We ran ωB97M-V//PBE0-D3(BJ) on the gas-phase reaction BF3 → BF2 + F (remark: not checked against measurements) and found that its enthalpy of reaction at 298 K is 712.7 kJ mol⁻¹. We ran LC-ωPBE-D3(BJ)/SMD//B3LYP-D4 on aqueous acid attack by H₃O⁺ on cluster-modeled GaAs (GaCl₂(H₂O)-AsH₂) with hydrolytic Ga-As bond rupture (3 extra explicit H2O, [etchant] = 1 M, hydrolysis pathway) (remark: this method missed its lab check; the metal has fewer neighbors than in many solids, so may react far more easily than its film; the metal may hold too few waters; ωB97M-V's barriers on metals are below measured ones) and found that its Gibbs free energy of activation ΔG‡ at 25 °C for the greatest climb from the reactants or any previously reached minimum is 51.1 kJ mol⁻¹ and its log10 of the pseudo-first-order Eyring rate constant per bond in s⁻¹ at 25 °C and 1 mol/L etchant is 3.8. We ran LAK ΔSCF on r2SCAN geometries on an O atom (bonded to 2 W at 2.07 to 2.54 Å and 2 Zr at 2.09 to 2.18 Å; 1.7 Å into the orthorhombic Hf0.5Zr0.5O2 from the electrode's outer plane that the polarization points towards) in a stack of orthorhombic Hf0.5Zr0.5O2 between W(001) electrodes with 6.0 more O per nm² (remark: atoms' shifts narrowly missed their lab check; one small model of the interface; the stack has a lower, rebuilt form; the oxide's binding energies are probably too high) and found that its O 1s core-electron binding energy (CEBE) from the Fermi level, with one-line calibration to experiment is 530.58 eV. We ran PBEsol + Boltzmann transport with a constant mean free path on 1T-NiTe₂ (space group P-3m1) (cell and coordinates from the r²SCAN meta-GGA) (remark: the same calculation in r2SCAN missed its lab check; without dispersion, so weakly bound layers or chains may lie too far apart) and found that its effective carrier density derived from the magnitude of the averaged Hall coefficient at 295 K is 4.22 ×10²² cm⁻³ and its Hall mobility at 295 K normalized to a 1 nm mean free path is 1.09 cm² V⁻¹ s⁻¹. We ran GGA-PBEsol on a Ru self-adatom on Ru(0001) with 25 at.% Mo in the outermost layer (remark: the same calculation in r2SCAN+rVV10 missed its lab check on metal adatoms; the added element's arrangement is assumed) and found that its E_ads (vs. isolated atom, negative = bound) is -6.433 eV. When an O vacancy near the interface of SiO₂ on Si₃N₄ (d = 2.6 Å from interface 2 into a-SiO₂, local coordination 2 × Si) is calculated with HSE (remark: one site in one model), the integrated spin density in charge state +1 is 1 μ_B, the shortest Si-Si distance across the vacancy in charge state +1 is 3.45 angstrom and the maximum Hirshfeld spin moment on a single atom (Si), charge state +1 is 0.65 μ_B. When gas-phase elimination of atomic chlorine from ZrCl₄(OH₂)⁺ yielding ZrCl₃(OH₂)⁺ is calculated with ωB97M-V//ωB97X-D3(BJ) (remark: not checked against measurements), the ΔE_diss(0 K) is 1.01 eV. When the band of the S-C stretch of CH2 bonded to C and S (mixed with the skeletal bend at Mo bonded to 10 Mo and S; one mode per cell) at the reacting site after the step EtSH → SEt* + H* (EtSH dissociates at a bond to H) on bare Mo(110) (1.1 nm² cell) is calculated with r2SCAN+rVV10 (remark: such values missed their lab check in r2SCAN+rVV10; the product may have lower forms), the harmonic frequency is 605 cm⁻¹ and the vibrational wavenumber in the harmonic approximation with hydrogen exchanged for deuterium is 577 cm⁻¹. When the aqueous cleavage of the Si-O bond of Si(CH3)2-O in the ring Si(CH3)2O(SiH2O)2 (a cluster model of a low-k organosilicate) by water (3 further explicit waters, in pure water, direct path with no adduct) is calculated with r2SCAN-D4/SMD//B3LYP-D4 (remark: this method missed its lab check), the Gibbs free energy of association of the separated reactants into the reactant complex at 25 °C is 23.6 kJ mol⁻¹, the ΔGTS vs. isolated reactants (Si–O formation + Si–O scission + 4 H transfers, T = 25 °C) is 120.6 kJ mol⁻¹ and the G(product complex) − G(separated reactants) at 25 °C is 4.5 kJ mol⁻¹. When gaseous SiCl2(PMe3) (name: dichloro(trimethylphosphine)silicon) is calculated with binary-encounter-Bethe (BEB) theory on Hartree-Fock orbitals with an ωB97M-V threshold (remark: not checked against measurements), the total EI cross section (50 eV) is 20.8 Å², the total EI cross section (70 eV) is 21.6 Å², the total EI cross section (100 eV) is 20.5 Å², the total EI cross section (200 eV) is 15.7 Å², the total EI cross section (500 eV) is 8.96 Å² and the total EI cross section (1000 eV) is 5.36 Å². When an isolated Al₂O₃(001) slab of 6 cation layers built from the θ phase (C2/m) (indexed on a 11.8 × 2.9 × 5.6 Å cell, 2×1 cell, with 2 × (O replaced by 2 F) on each face per 34 Å² cell) is calculated with r2SCAN+rVV10 (remark: not checked against measurements), the d_1,2 (cation layers numbered from the surface, mean of both surfaces) is 2.615 angstrom, the d_2,3 (cation layers numbered from the surface, mean of both surfaces) is 2.842 angstrom and the d_3,4 (cation layers numbered from the surface, mean of both surfaces) is 2.606 angstrom. When SiHCl3 adsorbed on dimerized (100) face of Si₀.₅Ge₀.₅ (2×1 reconstruction, every dimer atom singly H-terminated) (in-plane cell area 1.22 nm²) is calculated with optB88-vdW//r2SCAN+rVV10 (remark: not checked against measurements; one random arrangement of the alloy), the molecular adsorption energy (negative if bound) is -0.42 eV. We ran HSE06-D3//r2SCAN+rVV10 on CH₄ on bare beta-Si₃N₄(0001) (molecular adsorption, coverage 0.67 nm⁻²) (remark: not checked against measurements; the surface is metastable, as it has a lower form; at best metastable, as a reacted form is lower in r2SCAN+rVV10) and found that its E_ads (negative for stable adsorption) is -0.45 eV. When the reaction O-H* + Hf(OtBu)4 → O-Hf(OtBu)3* + tBuOH (Hf(OtBu)4 = tetrakis(tert-butoxo)hafnium) at a full inhibitor layer of bis(dimethylamino)dimethylsilane (bound by SiMe2(NMe2)2 + H* → SiC4H12N* + C2H7N; 2.1 per nm²), less one molecule per cell, on amorphous SiO₂ with 4.1 OH/nm² (cell footprint 1.45 nm², gas pressure set to 10 Pa) is calculated with transition-state theory on ωB97M-V//r2SCAN+rVV10 (remark: not checked against measurements; one patch of a glass that a learned potential made; the reference layer relaxed to a lower form; the slab has a lower form; with estimated vibrations), the log10 of the back-reaction rate constant in s⁻¹ at 250 °C is 8.1, the EA (Arrhenius) for volatile product desorption at 250 °C is 0.36 eV, the lg(k_des/s⁻¹) for gaseous product desorption, T = 250 °C is 11.0 and the log10 of the reaction probability per surface collision at 250 °C is -2.6. When the gas-phase ion-pair formation e⁻ + Sn(tBu) → Sn⁻ + tBu⁺ + e⁻ is calculated with r2SCAN-D4//ωB97X-D3(BJ) (remark: not checked against measurements), the Eth (thermochemical, 0 K) is 6.99 eV. We ran r2SCAN+rVV10 on a free-standing (101) film of 6 cation layers cut from polar orthorhombic (Pca21) ZrO2 (polar axis c, bare) (remark: not checked against measurements; it may have no barrier to the lower form; only metastable) and found that its average bond length d_avg of O coordinated to 2 metal atoms at the surface with negative polarization charge is 2.00 angstrom, its ⟨q_Bader⟩ of O bound to 2 cations at the P− face is -1.25 e, its average bond length d_avg of O coordinated to 3 metal atoms at the surface with negative polarization charge is 2.15 angstrom and its ⟨q_Bader⟩ of O bound to 3 cations at the P− face is -1.31 e. We ran transition-state theory on r2SCAN on r2SCAN+rVV10 geometries on one H2 molecule in a-Si:H (10% H, H₁₂Si₁₀₈ cell) (remark: not checked against measurements; a learned potential made the glass; for the intact gas, which may also react with the glass; uncertain by an order of magnitude or more; a real film may be far more permeable; in some cells the gas only turns or shifts at the saddle, or the barrier is only a lower bound for its path) and found that its log10 of the permeation coefficient in mol/(m·s·Pa) (low-pressure limit, 25 °C, median of 5 cells) is -39.2, its log10 of the permeation coefficient in mol/(m·s·Pa) (low-pressure limit, 200 °C, median of 5 cells) is -29.5 and its log10 of the permeation coefficient in mol/(m·s·Pa) (low-pressure limit, 400 °C, median of 5 cells) is -24.5. We ran scalar-relativistic r2SCAN on a pair of neutral Rh and Cs atoms in vacuum (lowest of the calculated electronic states) and found that its highest occupied molecular orbital (HOMO) energy at r = 0.35 Å is -5.03 eV, its highest occupied molecular orbital (HOMO) energy at r = 0.4 Å is -4.97 eV, its highest occupied molecular orbital (HOMO) energy at r = 0.45 Å is -5.08 eV, its highest occupied molecular orbital (HOMO) energy at r = 0.5 Å is -2.66 eV, its highest occupied molecular orbital (HOMO) energy at r = 0.6 Å is -4.96 eV and its highest occupied molecular orbital (HOMO) energy at r = 0.7 Å is -3.15 eV. We ran ωB97M-V/SMD//B3LYP-D4 with 12 explicit outer waters and a learned potential's vibrations on the aqueous conversion of [Zn(C3H4N2)2(H2O)4]²⁺ (octahedral, singlet, ligand bound by 2 ring N, protonated at ring N ×2) to [Zn(C3H4N2)2(H2O)3]²⁺ (trigonal bipyramidal, singlet, ligand bound by 2 ring N, protonated at ring N ×2) (balanced by liquid water; ligand, in any protonation state: imidazole) (remark: not checked against measurements; unsure by about 10 kJ/mol) and found that its standard Gibbs free energy change at 25 °C is 14.0 kJ mol⁻¹. We ran r2SCAN+rVV10 on layered hexagonal (held flat) AlN with Sc on 20.8% of the cation sites (stress-free, one quasi-random Al38Sc10N48 cell) (remark: not checked against measurements) and found that its total energy difference with respect to the wurtzite phase is 134.3 meV per formula unit. We ran LAK on r2SCAN geometries on an In atom (bonded to 6 O; 2.95 Å from the defect) at interstitial H (charge -1; as a hydroxyl; nearest metals Zn at 2.4 Å, In at 2.6 Å, In at 2.6 Å, In at 3.0 Å and In at 3.0 Å) in amorphous In-Ga-Zn oxide (In:Ga:Zn = 4:2:3) (remark: such values missed their lab check, which had only other elements; a learned potential made the glass; it may ionize in a larger cell; metals trap two of the electrons, and in HSE06 such forms are almost never as stable as charge +1; includes a lasting rearrangement of the glass; the sign means little, as η is near 1) and found that its QCC C_Q for In-115 is 64 MHz. We ran r²SCAN on an In atom (bonded to 5 O at 2.03 to 2.38 Å) in low-density non-crystalline InGaZnO₄ (mass density 4.75 g/cm³) (melt-quench model no. 4, without defects) (remark: such values missed their lab check, which had only other elements; a learned potential made the glass) and found that its QCC C_Q for In-115 is 235 MHz and its asymmetry ηQ of the quadrupole coupling tensor is 0.60. We ran harmonic transition-state theory on rev-vdW-DF2 on *MoCl₅ + *SiI₃ → *MoCl₄ + *SiClI₃ on Si-terminated Mo₃Si(110) (remark: this method missed its lab check on barriers) and found that its log10 of the site-normalized forward rate constant in s⁻¹ at unit coverages, 200 °C is 4.4, its log10 of the site-normalized forward rate constant in s⁻¹ at unit coverages, 300 °C is 5.8, its log10 of the site-normalized forward rate constant in s⁻¹ at unit coverages, 400 °C is 6.9 and its 300 °C reverse rate constant per site at unit coverages, log10(k/s⁻¹) is 4.0. We ran rev-vdW-DF2 on an ordered monolayer of the carboxylic acid C3H6O2 (R-COOH → RCOO* + ½ H2, R = ethyl) on bare Cu(100) (5.26 molecules per nm², 2 per cell) (remark: this kind of calculation missed its lab check; such changes were mostly too negative) and found that its work function difference (coated minus uncoated) is -0.85 eV.